compound  space group  system  method  remark  result
amorphous indium gallium zinc oxide with an atomic ratio of In:Ga:Zn = 1:2:1  -  O atom (bonded to 2 In and 1 Ga at 1.84 to 2.18 Å), quenched, defect-free, sample ID 8  r²SCAN with semicore states  such values missed their lab check; a learned potential made the glass  quadrupole coupling C_Q of ¹⁷O 5.16 MHz
clean Ru(0001)  -  C atom (bonded to 3 H and C; C-C 1.50 Å; one of 2 alike) of intact adsorbed (3-aminopropyl)triethoxysilane, coverage 0.63 × 10¹⁴ cm⁻²  r²SCAN on r²SCAN+rVV10 geometries  -  Bader charge of C (ground state) -0.04 e; Bader charge of C (with the core hole, counting its charge) -1.12 e; adsorbate's gain of Bader electrons with the core hole (which overstates the charge transfer) 0.38; range of the initial-state C 1s shifts over the like atoms (highest less lowest) 0.13 eV
reaction Ni(tmeda)(C2H5)Cl* → Ni(tmeda)Cl* + C2H5* on Al-terminated Ni2Al3(10-11)  -  tmeda: tetramethylethylenediamine  rev-vdW-DF2  this method missed its lab check; a bond is so stretched that an adsorbate may be little more than its pieces; a pose with a barely broken bond is lower  activation barrier from the adsorbed reactant 0.30 eV
initially pristine α-Al2O3(1-102) after substitution of 2 F for each of 0.8 O atoms per nm²  -  cell area 1.22 nm²  rev-vdW-DF2//r²SCAN+rVV10  -  shift of the vacuum level from the unmodified surface (against the potential deep in the slab) 0.53 eV
parallel bilayer of H-WTe2 on SnS2 sliding from AbC AbA to AbC BcB stacking  -  sites labeled bottom to top, uppercase for anions and lowercase for cations, strained to the same lattice parameter  r²SCAN+rVV10  not checked against measurements  lattice constant 3.594 Å; biaxial strain of the SnS2 layer -1.66 %; biaxial strain of the H-WTe2 layer 1.52 %
baddeleyite-type hafnium oxide  -  Li–Ti complex (Li_i–Ti_Hf), charge 0, spin 1/2, about C1 symmetry, nucleus: Ti with 7 O at 2.02 to 2.41 Å and 1 Li at 2.31 Å, part of the defect and with the most spin  DD-PBE0 on HSE06 geometries  transition-metal guests' couplings missed their lab check; the orbital term is left out, and may be large  axial ⁴⁷Ti hyperfine coupling b (A∥ = a + 2b) -16.2 MHz
alpha-quartz silica  -  P–Ga complex (P_Si–Ga_Si), charge +1, spin 1/2, about C1 symmetry, nucleus: P with 4 O at 1.50 to 1.54 Å, part of the defect, 4.32 Å from the atom with the most spin  DD-PBE0 on HSE06 geometries  HSE06, which gave the structure, may spread the hole too far; the isotropic part lacks core polarization  isotropic ³¹P hyperfine coupling a -1.52 MHz; axial ³¹P hyperfine coupling b (A∥ = a + 2b) 0.30 MHz
clean AlN(000-1)-2×2 with Al adatoms  -  reaction GaCl3(g) → GaCl2* + Cl* (dissociative adsorption; GaCl2 goes to the N rest atom and Cl to the Al adatom) at an adatom and the nearest rest atom (bare Al and bare N), 1.00 nm² cell  transition-state theory on HSE06-D3(BJ)//r²SCAN+rVV10  r2SCAN+rVV10 missed its lab check on barriers; its electronic state is in doubt  log10 of the rate constant of crossing the barrier in s⁻¹ (from the adsorbed state, 1100 °C) 10.3; log10 of the rate constant of crossing the barrier in s⁻¹ (from the adsorbed state, 1350 °C) 10.8; log10 of the rate constant of crossing the barrier in s⁻¹ (from the adsorbed state, 1600 °C) 11.2
Si dangling bond with mixed back-bonding (two C, one N) near nitrided-SiO2-covered 4H-SiC(11-20)  -  0.6 Å into the 4H-SiC from interface 1, total charge 0, reaction: Si• + H2O → Si-OH + H  LC-ωPBE  one path at one site in one model; the bonds that change differ from those named; not checked against measurements  energy of the final state relative to the neutral dangling bond alone and H2O in the gas -0.12 eV
NiSi2  Fm-3m  Mo migration by the vacancy mechanism, on Ni's site, paired with a vacancy of Ni  optB86b-vdW on r²SCAN geometries  not checked against measurements  solute-vacancy binding energy (positive if they attract) 0.17 eV
surface reaction MoOCl3_ads → MoCl3_ads + O_ads on Mo(110) with 10.7 × 10¹⁴ cm⁻² of preadsorbed CO  -  A = 1.12 nm²  rev-vdW-DF2  this method missed its lab check on clean surfaces' barriers; the saddle has no imaginary mode on a rigid slab; an earlier saddle may be higher  energy of the transition state relative to the gas-phase reactant -1.04 eV; energy of the transition state less that on the clean surface, both relative to the gas 3.75 eV
O-deficient site (V_O) with added F close to the a-Al2O3/a-InGaZnO4 interface  -  1.6 Å from interface 2 on the amorphous InGaZnO4 side  r2SCAN  one site in one model; includes a wider rearrangement of the stack; a lower structure may be missing; not checked against measurements  binding energy (positive if bound) relative to interstitial F 6.3 Å into the amorphous InGaZnO4 (Fermi level at the VBM of amorphous InGaZnO4) 1.27 eV
SiMe4 adsorbed on fluorinated bixbyite In2O3(111), with 3.4 bridging F per nm²  -  coverage 0.56 per nm², reacted: split into SiC3H9 (on O) and CH3 (on O), 1 Si-C bond opened  rev-vdW-DF2//r²SCAN+rVV10  not checked against measurements; electrons probably enter the slab's conduction band, so it's sensitive to the cell and method; other products may be lower  reactive adsorption energy from the gas (negative if exothermic) -0.64 eV
monoclinic ZrO2  P21/c  Tc on Zr's site, net spin 1 μB at charge -4 and 0 μB at charge -5  r2SCAN  one charge is never the lowest (negative U); the host also self-traps holes; such energies were too low in their lab check  vertical emission energy if radiative (hole capture at charge -5) 3.25 eV
hexagonal gallium nitride  -  Nb substitutional on Ga, charge +1, spin 1/2, about C1 symmetry, nucleus: Ga with 4 N at 1.93 to 1.98 Å, 3.16 Å from the atom with the most spin  DD-PBE0 on HSE06 geometries  the isotropic part lacks core polarization  isotropic ⁶⁹Ga hyperfine coupling a 83.0 MHz; axial ⁶⁹Ga hyperfine coupling b (A∥ = a + 2b) 2.80 MHz
amorphous In-Zn oxide (In:Zn = 1:2)  -  O atom (bonded to 4 Zn; 3.04 Å from the defect) at interstitial H (charge -1; as a hydroxyl; nearest metals Zn at 2.5 Å, Zn at 2.6 Å, Zn at 2.7 Å, Zn at 2.8 Å and Zn at 2.9 Å)  r2SCAN  not checked against measurements; a learned potential made the glass; it may ionize in a larger cell; metals trap two of the electrons, and in HSE06 such forms are almost never as stable as charge +1; includes a lasting rearrangement of the glass; without the cell's charged background, about 0.2 eV higher per unit of positive charge; with the core hole its sign may differ  initial-state O 1s binding-energy shift (relative to its element's mean in the defect-free film) 0.23 eV; initial-state O 1s binding-energy shift (relative to the same atom without the defect) 0.05 eV